First-principles data

formula; symmetry; system; theory; remark; result
Co₂Ir; P6̄m2, no. 187; (112̄0) surface, thickness t = 3.9 Å; r²SCAN; "not the ground state; doubtful"; workfunction 4.73 eV
PdSiS₃; C2/m, no. 12; iron substituting for palladium, 1 of 6 replaced; HSE; -; "computed largest energy gap near the Fermi level 1.978 eV; computed energy separation between the highest filled and lowest empty states 1.978 eV; net spin magnetic moment per cell 4 μB; maximum spin magnetic moment on a single atom 3.558 μB"
LiAg3Br4; I-42m; Cd substituting for Li, 1 in 4; HSE; doubtful: it includes the strain energy of another functional's geometry; substitution energy E_sub 3.09 eV
MnTi₂Te₆; C2/m, no. 12; two-dimensional (2D) nanosheet, 1-layer-thick film; r²SCAN+rVV10; -; cleaving energy 0.35 J m⁻²
BaO₃; Aea2, no. 41; phosphorus substituting for oxygen (5-fold site), dopant: P, 16.7%; r²SCAN+D3(BJ); -; "net spin magnetic moment per cell 1 μB; maximum spin magnetic moment on a single atom 0.243 μB"
GaPt₃Fe; C2/c, no. 15; (010) surface, thickness t = 21.7 Å; HSE; doubtful: it includes the strain energy of another functional's geometry; surface energy per unit area 1.91 J m⁻²
SnCdK₂S₄; I4̄2m, no. 121; (100) surface, thickness t = 15.4 Å; PET-OMat-S (machine-learned potential); -; surface energy per unit area 0.16 J m⁻²
NbZrHf₂N₄; P4/mmm, no. 123; neutral niobium on the zirconium site, pure-element reservoirs, 32-atom supercell; optPBE-vdW; doubtful: it includes the strain energy of another functional's geometry; E_form 1.29 eV
CaYRh2; P4/mmm; -; GGA-PBEsol; -; ΔH_f -0.55 eV per atom
RhGa4; P-421c; -; GGA-PBEsol; without LO-TO splitting; top zone-centre optical mode 253 cm^-1
GaNbF₆; P312, no. 149; neutral interstitial oxygen, pure-element reservoirs, 24-atom supercell; SevenNet-0 (machine-learned potential); -; E_form -2.48 eV
HfScSb; P4/nmm, no. 129; neutral antimony on the scandium site, 24-atom host supercell; optB86b-vdW; -; near-Fermi-level density of states (DOS, window half-width ≈ 0.4 eV) 0.828 states/eV per atom